Calculated properties

r2SCAN+U+rVV10 run on trigonal Cl8CsMn2Sr [#147] finished: dNN(Mn–Cl) = 2.25 Å, dNN(Sr–Cl) = 2.87 Å, dNN(Cs–Cl) = 3.71 Å
r2SCAN shifted to the HSE06 gap run on triclinic scandium zirconate [#1] finished: absorption threshold for vertical transitions at α = 1 μm⁻¹ = 5.90 eV, calculated onset energy in excess of the band gap Eg = 0.14 eV, absorption threshold for vertical transitions at α = 10 μm⁻¹ = 6.16 eV, direct absorption coefficient at 589 nm = 0.00 per μm, photovoltaic efficiency limit of a 0.5 μm film from direct optical transitions = 0.0 %